First-principles data

Crystal	Case	Theory	Remark	Result
bare Mo(110)	surface Mo atom (bonded to 10 Mo, and to Cl of the adsorbate; level with the adsorbate-free surface's top heavy atom; one of 6 alike) beside the adsorbed product of the step MoCl5 → MoCl4* + Cl*, coverage 0.89 per nm²	r2SCAN ΔSCF on r2SCAN+rVV10 geometries	its lab check passed, but had no case like this; the product may have lower forms	BE(Mo 3d5/2) relative to the Fermi edge with single-line experimental calibration 227.72 eV; Mo 3d5/2 binding energy shift relative to the substrate peak -0.18 eV; Mo 3d5/2 initial-state shift vs. the substrate line -0.04 eV; Mo 3d5/2 XPS shift due to final-state effects, measured from the substrate's own peak -0.14 eV
bare NiSi(010), in the setting Pnma, whose b is the shortest axis	Mo atom (bonded to O and 4 Cl, and to Si and Ni of the surface) of intact adsorbed MoOCl4, coverage 0.89 per nm²	PBEsol ΔSCF on r2SCAN+rVV10 geometries	its lab check passed, but had no case like this; the thin slab distorts; the surface is metastable, as it has a lower form; its calibration, in a metal, may not carry over; at best metastable, as a reacted form is lower; less sure for a transition metal in a compound	BE(Mo 3d5/2) relative to the Fermi edge with single-line experimental calibration 228.80 eV